{"formula": "Y2FeGe4", "sg": "No. 38", "xc": "DFT (r2SCAN)", "electrons per atom (filled shells, Y 4d)": 2.1, "band centre from the Fermi level (filled shells, Y 4d) [eV]": -2.70, "electrons per atom (filled shells, Fe 3d)": 6.9, "band centre from the Fermi level (filled shells, Fe 3d) [eV]": -2.50, "electrons per atom (filled shells, Ge 4s)": 1.4, "band centre from the Fermi level (filled shells, Ge 4s) [eV]": -8.79}
{"formula": "K4V2O3(SO4)4", "sg": "No. 2", "xc": "DFT (r2SCAN)", "electrons per atom (filled shells, O 2p)": 4.8, "band centre from the valence band top (filled shells, O 2p) [eV]": -2.75}
{"formula": "C26H30N4S4", "sg": "No. 2", "xc": "r²SCAN+rVV10", "electrons per atom (filled shells, C 2p)": 2.8, "band centre from the valence band top (filled shells, C 2p) [eV]": -5.11, "electrons per atom (filled shells, H 1s)": 0.7, "band centre from the valence band top (filled shells, H 1s) [eV]": -5.22, "electrons per atom (filled shells, N 2p)": 3.5, "band centre from the valence band top (filled shells, N 2p) [eV]": -4.02}
{"formula": "Na3La2YSe6", "sg": "No. 12", "xc": "r²SCAN+rVV10", "electrons per atom (filled shells, La 5d)": 1.8, "electrons per atom (filled shells, La 4f)": 0.2, "band centre from the valence band top (filled shells, La 4f) [eV]": -0.79, "electrons per atom (filled shells, Y 4d)": 1.7, "electrons per atom (filled shells, Se 4p)": 4.9, "band centre from the valence band top (filled shells, Se 4p) [eV]": -1.33}
{"formula": "C7H15NO3", "sg": "No. 4", "xc": "r²SCAN+rVV10", "electrons per atom (filled shells, C 2p)": 2.8, "band centre from the valence band top (filled shells, C 2p) [eV]": -5.17, "electrons per atom (filled shells, H 1s)": 0.6, "band centre from the valence band top (filled shells, H 1s) [eV]": -5.35, "electrons per atom (filled shells, O 2p)": 4.8, "band centre from the valence band top (filled shells, O 2p) [eV]": -2.63}
{"formula": "ZnGa2Al", "sg": "No. 123", "xc": "DFT (r2SCAN)", "electrons per atom (filled shells, Al 3p)": 1.8, "band centre from the Fermi level (filled shells, Al 3p) [eV]": -5.14}
{"formula": "ReSi2O3(PO4)3", "sg": "No. 2", "xc": "DFT (r2SCAN)", "electrons per atom (filled shells, Re 5d)": 3.8, "band centre from the valence band top (filled shells, Re 5d) [eV]": -4.89, "electrons per atom (filled shells, Si 3p)": 0.9, "band centre from the valence band top (filled shells, Si 3p) [eV]": -6.74, "electrons per atom (filled shells, P 3p)": 1.1, "band centre from the valence band top (filled shells, P 3p) [eV]": -5.85}
{"formula": "TiFeCoAl", "sg": "No. 216", "xc": "DFT (r2SCAN)", "electrons per atom (filled shells, Al 3p)": 2.6, "band centre from the valence band top (filled shells, Al 3p) [eV]": -3.27}
{"formula": "K2MnInCl6", "sg": "P-1", "xc": "r²SCAN+U+rVV10", "electrons per atom (filled shells, In 5p)": 1.1, "electrons per atom (filled shells, Cl 3p)": 5.6, "band centre from the valence band top (filled shells, Cl 3p) [eV]": -3.19}
{"formula": "AgBi5Se8", "sg": "F-43m", "xc": "r²SCAN+rVV10", "electrons per atom (filled shells, Ag 4d)": 9.9, "band centre from the valence band top (filled shells, Ag 4d) [eV]": -3.11, "electrons per atom (filled shells, Bi 6s)": 2.0, "band centre from the valence band top (filled shells, Bi 6s) [eV]": -10.15, "electrons per atom (filled shells, Bi 6p)": 2.3, "electrons per atom (filled shells, Se 4p)": 4.6}
{"formula": "YbTiSbO6", "sg": "No. 149", "xc": "DFT (r2SCAN)", "electrons per atom (filled shells, Sb 5s)": 0.7, "band centre from the valence band top (filled shells, Sb 5s) [eV]": -7.47, "electrons per atom (filled shells, Sb 5p)": 1.0, "band centre from the valence band top (filled shells, Sb 5p) [eV]": -4.44, "electrons per atom (filled shells, O 2p)": 5.0, "band centre from the valence band top (filled shells, O 2p) [eV]": -2.13}
{"formula": "Ca4CeTh3As8", "sg": "No. 166", "xc": "r²SCAN+rVV10", "electrons per atom (filled shells, Ce 5d)": 2.2, "electrons per atom (filled shells, Ce 4f)": 1.0, "band centre from the valence band top (filled shells, Ce 4f) [eV]": -0.60, "electrons per atom (filled shells, Th 6d)": 2.5, "electrons per atom (filled shells, Th 5f)": 0.5, "band centre from the valence band top (filled shells, Th 5f) [eV]": -0.91}